DFT results

Task: estimate the HSE06 hybrid DFT result for chalcopyrite CdSiSb<sub>2</sub>.
Answer: E<sub>form</sub> 0.00 eV per atom

Q: What does HSE06+D3 give for platinum molybdenum sulfide (PtMo<sub>17</sub>S<sub>36</sub>) (space group Amm2, #38)?
A: The E<sub>form</sub> is -0.86 eV per atom.